Calculated properties

Q: What does HSE give for La4AsTe3 (space group Cmmm)?
A: The formation energy from the elements is -1.86 eV atom⁻¹.

Task: estimate the SOGGA result for Ga$_{4}$CuIrBa$_{2}$ (space group Amm2) (remark: doubtful: it includes the strain energy of another functional's geometry).
Answer: formation energy from the elements -0.42 eV atom⁻¹